Simulation summary

Calculations on Sn [Pm$\bar{3}$m] with PBEsol yield a mean Fermi velocity of 13.38 10⁵ m/s.
Calculations on LuIn3 [Pm-3m] with PBE yield a mean Fermi velocity of 7.892 10⁵ m/s, a shear modulus (Hill average) of 23.60 GPa, a Young's modulus (Hill average) of 61.94 GPa, an elastic constant C11 of 83.24 GPa, an elastic constant C12 of 40.79 GPa and an elastic constant C44 of 25.34 GPa.